Computed values

Within r²SCAN, with independent particles, cubic Laves phase HfCo2 is found to have an extinction coefficient k of the film at 365 nm of 3.38 and an index of refraction of the film at 365 nm of 2.27.
CuMgSe3 [C2/c] was studied in r²SCAN, with independent particles, where its extinction coefficient k of the film at 365 nm equals 0.95 and its index of refraction of the film at 365 nm equals 2.42.
Ag2V2O7 [C2/c] was studied in r²SCAN+U with the gap of HSE06, with independent particles, where its extinction coefficient k of the film at 365 nm equals 0.32 and its index of refraction of the film at 365 nm equals 2.10.
Hf4ZrC5 [I4/m] was studied in r²SCAN, with independent particles, where its extinction coefficient k of the film at 365 nm equals 1.76 and its index of refraction of the film at 365 nm equals 2.59.
Mg2Pd3Sb [P-3m1] was studied in r²SCAN, with independent particles, where its extinction coefficient k of the film at 365 nm equals 2.21 and its index of refraction of the film at 365 nm equals 1.96.
CaGe [Cmcm] was studied in r²SCAN, with independent particles, where its extinction coefficient k of the film at 365 nm equals 2.47 and its index of refraction of the film at 365 nm equals 2.93.
Within r²SCAN with the gap of HSE06, with independent particles, Sc2Ti2O7 [C2/m] is found to have an extinction coefficient k of the film at 365 nm of 0.00 and an index of refraction of the film at 365 nm of 2.13.
Sr10MnRu4O20 [I4/mmm] was studied in r²SCAN, with independent particles, where its extinction coefficient k of the film at 365 nm equals 0.54 and its index of refraction of the film at 365 nm equals 2.37.
Sc5SiTe4 [I4/m] was studied in r²SCAN+rVV10, with independent particles, where its extinction coefficient k of the film at 365 nm equals 1.61 and its index of refraction of the film at 365 nm equals 2.79.
Within r²SCAN, with independent particles, Y2Cu17 [R-3m] is found to have an extinction coefficient k of the film at 365 nm of 2.66 and an index of refraction of the film at 365 nm of 1.42.
TiNbAlC [P63mc] was studied in r²SCAN, with independent particles, where its extinction coefficient k of the film at 365 nm equals 2.47 and its index of refraction of the film at 365 nm equals 2.96.
Within r²SCAN, with independent particles, SrAg2In5 [Immm] is found to have an extinction coefficient k of the film at 365 nm of 3.28 and an index of refraction of the film at 365 nm of 1.30.
Zr2ZnN [P63/mmc] was studied in r²SCAN, with independent particles, where its extinction coefficient k of the film at 365 nm equals 2.55 and its index of refraction of the film at 365 nm equals 2.01.
alpha-CoI2 [P-3m1] was studied in r²SCAN+rVV10 with the gap of HSE06, with independent particles, where its extinction coefficient k of the film at 365 nm equals 0.38 and its index of refraction of the film at 365 nm equals 2.59.